{"compound": "Na2Au", "space_group": "I4/mcm", "method": "PET-OMAD-S (machine-learned potential)", "formation energy from the elements [eV atom⁻¹]": -0.21}
{"compound": "InGaPAs", "space_group": "I2₁2₁2₁, No. 24", "method": "HSE06 hybrid DFT", "theoretical band gap Eg [eV]": 1.11}
{"compound": "HfTi₄C₂N₃", "space_group": "Cm, No. 8", "system": "neutral Ti vacancy defect (site 1 of 4), 30-atom supercell, elemental reference states", "method": "DFT (PBE)", "E_f [eV]": 4.75}
{"compound": "Ba6N2BiSb", "space_group": "P-6m2", "method": "DFT (PBE)", "remark": "doubtful", "electron band mass [m0]": 0.36}
{"compound": "HfTiSi2", "system": "(100) film, about 7 Å thick (on the ordered crystal's own axes)", "method": "revPBE", "mean density of states in a window of roughly ±0.2 eV centred on EF [states/eV per atom]": 0.581}
{"compound": "willemite-II silicon nitride", "system": "O atom occupying a N lattice site, 6.25% O-doped", "method": "RPBE", "remark": "doubtful", "total spin magnetic moment of the cell [Bohr magnetons]": 0.343, "maximum spin magnetic moment on a single atom [Bohr magnetons]": 0.037}
{"compound": "intermetallic NiCu₂", "system": "thin (111)-oriented layer, thickness ~13 Å, Ta replacing the outermost Cu atoms", "method": "RPBE", "magnetic moment [μ_B/atom]": 0.16}
{"compound": "RePtS2Te2", "space_group": "Imm2", "system": "(110) surface, 15.3 Å film", "method": "DFT (PBE)", "mean density of states in a window of roughly ±0.2 eV centred on EF [states/eV per atom]": 0.402}
{"compound": "dicalcium germanide (010)", "space_group": "Pnma, No. 62", "system": "9.6 Å thick film", "method": "HSE06 hybrid DFT", "theoretical minimum direct energy gap [eV]": 0.403}
{"compound": "melilite-type La₂Si₃N₄O₃ (100)", "system": "3.9 Å thick film", "method": "vdW-DF-cx", "E_vac − E_CBM [eV]": 1.64}
{"compound": "Sr2MgWO6", "space_group": "I4/m", "system": "neutral Mg vacancy, 40-atom cell", "method": "DFT (PBE)", "remark": "doubtful: the moment doesn't fit the electron count, so bands are partly filled on this k-mesh", "total spin magnetic moment of the cell [Bohr magnetons]": 0.701, "maximum spin magnetic moment on a single atom [Bohr magnetons]": 0.115}
{"compound": "ordered TiSe₀.₅S₀.₅", "space_group": "Imm2, No. 44", "system": "Pb atom occupying a Ti lattice site, 1 out of 16", "method": "DFT (PBE)", "mean density of states in a window of roughly ±0.4 eV centred on EF [states/eV per atom]": 0.501}